Simulation summary

Q: What does optB88-vdW//rev-vdW-DF2 give for the reaction Ru(acac)3* → Ru(CH3C(O)CHC(CH2)O)(acac)2* + H* on Ru(0001) precovered with 15.7 Zn per nm² (1.59 nm² cell, acac: acetylacetonate) (remark: the same calculation in rev-vdW-DF2 missed its lab check on clean surfaces' barriers; it binds differently on the clean surface)?
A: The ΔΔE_TS (covered − clean, each vs. gas phase) is 3.55 eV.